Computed values

Within hybrid DFT (HSE06), Na2WO2F4 (C2/m) (remark: doubtful) is found to have a hole mass (harmonic mean over directions) of 2.975 m_e. Within hybrid DFT (HSE06), TiAl (P6_3/mmc) is found to have a density of states within about 0.2 eV of the Fermi level of 0.699 states/eV per atom and a mean Fermi velocity of 4.592 10⁵ m/s.